Crystal	Space group	Functional	Result
La3Ni2Zn	P2_1/c, monoclinic	r2SCAN meta-GGA	average volume per atom 23.0 A^3/atom
Y2(SO4)3	Pbcn, orthorhombic	r2SCAN meta-GGA	mean Y Bader volume 12.7 Å^3; mean S Bader volume 3.4 Å^3; mean O Bader volume 17.8 Å^3
CsRbAl2Br8	R-3, rhombohedral	r²SCAN+rVV10	electron density-of-states effective mass 0.38 mₑ; N_C (300 K) 5.9e+18 cm^-3; gap to the next-higher conduction band 1.02 eV; hole effective mass 7.9 mₑ; valence-band density-of-states effective mass 12 mₑ; effective density of states for holes at room temperature 1e+21 cm^-3
C24H22Cl2N4O6	P-1, triclinic	r²SCAN+rVV10	hole effective mass along a 3.1 mₑ
BaSr3Al8	R3m, rhombohedral	r2SCAN meta-GGA	average volume per atom 24.0 A^3/atom
EuBe3O4	P-62c, hexagonal	r2SCAN meta-GGA	average volume per atom 10.1 A^3/atom
AgCrZrS4	Imma, orthorhombic	r2SCAN meta-GGA	Cr–S nearest-neighbor distance 2.44 Å; Ag–S nearest-neighbor distance 2.47 Å; Zr–S nearest-neighbor distance 2.57 Å
C14H8Br2F2O2	P21/c	r²SCAN+rVV10	calculated smallest direct gap 3.97 eV
La2Cu2In	P4/mbm, tetragonal	r2SCAN meta-GGA	CIELAB lightness L* 78; redness (a*) -2; yellowness (b*) 5; C* value in CIELAB color space 5
Cs2Ac2US6	C2/m, monoclinic	r²SCAN+rVV10	average volume per atom 35.6 A^3/atom
La3FeBi	R3m	r²SCAN+rVV10	reflectance dip wavelength 490 nm; reflectance at the dip 44 %
TiRuAs	Pnma, orthorhombic	r2SCAN meta-GGA	calculated VBM–CBM gap 0.00 eV
TiTe3	Cmcm, orthorhombic	r²SCAN+rVV10	electronic DOS at the Fermi energy 0.29 per eV per atom
Hf2TiNbC4	P2/m, monoclinic	r2SCAN meta-GGA	average volume per atom 11.6 A^3/atom
Cu2Fe3PdO8	R-3m, rhombohedral	r²SCAN+U	average volume per atom 10.9 A^3/atom
CaSc2In3	P4/mmm, tetragonal	r2SCAN meta-GGA	principal component of the electric field gradient at the calcium site -0.63 ×10²¹ V/m²; asymmetry parameter of the electric field gradient at Ca 0.00; modulus of the calcium nuclear quadrupole coupling e²Qq/h 0.621 MHz; frequency of the uppermost Ca NQR line 0.133 MHz; principal component of the electric field gradient at the scandium site 0.89 ×10²¹ V/m²; asymmetry parameter of the electric field gradient at Sc 0.00